Calculated properties

According to r2SCAN+rVV10 shifted to the HSE06 gap, PbGa2PaBr8 [No. 10] has an onset of direct absorption at 1 per μm of 3.93 eV, a calculated onset above band gap of 1.01 eV, an onset of direct absorption at 10 per μm of 4.46 eV, a direct absorption at 589 nm of 0.00 per μm and an efficiency of an ideal solar cell 0.5 μm thick by direct absorption of 0.3 %. At the r²SCAN level, Mg2Co3Ga4 [No. 69] (remark: elastically unstable) shows an elastic constant (C11) of 158 GPa, an elastic constant (C12) of 79.0 GPa, an elastic constant (C13) of 34.1 GPa, an elastic constant (C22) of 195 GPa, an elastic constant (C23) of 54.0 GPa and an elastic constant (C33) of 226 GPa. According to r²SCAN, BaPt5Ga2 [No. 71] has a formation energy of -0.71 eV/atom. At the r²SCAN level, Pd2PtZn [P4/mmm] shows a states at the Fermi level of 1.01 per eV per atom. At the r2SCAN+rVV10 level, Sr3OTe2 [No. 15] shows an electron effective mass of 0.91 m_e. At the r2SCAN+rVV10 level, CsInNbCl6 [C2/c] shows a hole mass (along b) of 2.5 m_e, a hole mass (normal to the bc plane) of 6.2 m_e and a hole mass (along c) of 41 m_e. At the r²SCAN level, Mg5Ag2Ga5 [No. 12] shows a states at the Fermi level per eV per atom of its element (Ag 4d) of 0.056, a states at the Fermi level per eV per atom of its element (Ga 4s) of 0.077 and a states at the Fermi level per eV per atom of its element (Ga 4p) of 0.45. At the r²SCAN level, Rh2Zn5 [No. 166] shows a width of hyperbolic range of 0.00 eV and a mean interband ε2 from 800 to 2500 nm of 25. According to HSE06, HgRhF6 [No. 148] has a sizes of the largest moments within atomic spheres (Rh) of 0.63 μB. At the r²SCAN level, SrNdH5 [No. 109] shows an electron effective mass of 0.79 m_e. At the r2SCAN+U level, Na2UNbO6 [P4mm] shows a nearest neighbours (Nb–O) of 1.80 Å, a nearest neighbours (U–O) of 2.11 Å and a nearest neighbours (Na–O) of 2.55 Å. At the r2SCAN shifted to the HSE06 gap level, Sr4Ta2O9 [No. 165] shows a refractive index at long wavelengths of 1.88, an electronic permittivity of 3.54, a refractive index at 589 nm of 1.91, a birefringence at long wavelengths of 0.052, a birefringence at 589 nm of 0.055 and a Abbe number of 42. At the r2SCAN+rVV10 level, La8GeBi3Te4 [R-3m] shows a mean Bader charge (La) of 1.54 e, a mean Bader charge (Ge) of -1.95 e, a mean Bader charge (Bi) of -1.61 e and a mean Bader charge (Te) of -1.39 e. At the HSE06 level, Co3B7O13Br [No. 22] shows a sizes of the largest moments within atomic spheres (Co) of 2.62 μB. According to r²SCAN, VMnAs [No. 62] has a mean Bader charge (V) of 1.01 e, a mean Bader charge (Mn) of 0.41 e and a mean Bader charge (As) of -1.42 e. According to r2SCAN+rVV10, Y2S3 [No. 206] has an electron density of states mass of 0.60 m_e, an effective density of conduction states at 300 K of 1.2e+19 per cm³, a distance to the next conduction band of 0.55 eV, a hole mass of 1.7 m_e, a hole density of states mass of 3.7 m_e and an effective density of valence states at 300 K of 1.8e+20 per cm³. According to r2SCAN+rVV10 shifted to the HSE06 gap, LiAg2AsSe4 [I-4] has a calculated onset above band gap of 0.09 eV, an onset of direct absorption at 10 per μm of 1.86 eV, a direct absorption at 589 nm of 43 per μm and an efficiency of an ideal solar cell 0.5 μm thick by direct absorption of 30.9 %. According to r²SCAN, MgAl(HPO4)(PO4)·2H2O [No. 4] has a gap slope with pressure of 96.7 meV/GPa, a calculated gap slope with log volume of -4.10 eV, a calculated least direct gap slope with log volume of -3.59 eV and a hydrostatic bulk modulus of 42.4 GPa. According to r²SCAN, Mg2Ag5Zn [Pbam] has a calculated band gap of 0.00 eV. At the r2SCAN+rVV10 level, C8H20Cl4O6Tc [No. 43] shows an electron density of states mass of 16 m_e, an effective density of conduction states at 300 K of 1.6e+21 per cm³, a distance to the next conduction band of its spin of 0.00 eV, a distance to the conduction bottom of the other spin of 1.07 eV, a hole mass of 12 m_e and a hole density of states mass of 7.0 m_e. According to r²SCAN, Ti3VNi2 [No. 51] has an elastic constant (C44) of 10.9 GPa, an elastic constant (C55) of 42.2 GPa and an elastic constant (C66) of 60.4 GPa. According to r²SCAN, BaAg3Ga [No. 74] has an electrons per atom (filled shells, Ga 4p) of 3.1 and a band centre from the Fermi level (filled shells, Ga 4p) of -2.23 eV. According to r²SCAN, TcBe22 [No. 227] has a shear modulus of 160 GPa, a Young's modulus of 346 GPa, a Poisson ratio of 0.08, a density of 2.60 g/cm³, a hydrostatic bulk modulus of 137 GPa and a universal anisotropy index of 0.01. According to r2SCAN+U+rVV10, CoU2F10·8H2O [P21/c] has a mean Bader charge (Co) of 1.49 e, a mean Bader charge (U) of 2.91 e, a mean Bader charge (O) of -1.25 e, a mean Bader charge (H) of 0.64 e and a mean Bader charge (F) of -0.76 e. According to r²SCAN, Sr2In3 [No. 43] has a states at the Fermi level of 0.44 per eV per atom. At the r²SCAN level, SrCu2Sn2 [No. 12] shows an elastic constant (C46) of 6.2 GPa. According to r²SCAN, LiSr2ScB4O10 [No. 14] has an electron density of states mass of 8.0 m_e, an effective density of conduction states at 300 K of 5.7e+20 per cm³, a distance to the next conduction band of 0.00 eV, a hole mass of 11 m_e, a hole density of states mass of 12 m_e and an effective density of valence states at 300 K of 1e+21 per cm³. According to r2SCAN+rVV10, Cs2Pb3S4 [No. 15] has a mean Bader charge (Cs) of 0.80 e, a mean Bader charge (Pb) of 0.91 e and a mean Bader charge (S) of -1.08 e. According to r2SCAN+rVV10, K2(O2)Cl2 [P-3m1] has a nearest neighbours (O–O) of 1.21 Å and a nearest neighbours (K–Cl) of 3.08 Å. At the r2SCAN+rVV10 level, Tl4UTe5 [No. 87] shows a nearest neighbours (U–Te) of 3.06 Å and a nearest neighbours (Tl–Te) of 3.13 Å. According to r²SCAN, AgZn7 [No. 225] has a colour CIELAB (L*) of 96, a colour CIELAB (a*) of 0.00, a colour CIELAB (b*) of 2 and a colour CIELAB (C*) of 2. At the r2SCAN+rVV10 level, C14H14CdN6O3S2 [No. 15] shows an energy above hull of 192 meV/atom, a cohesive energy of 4.85 eV/atom and a density of 1.89 g/cm³.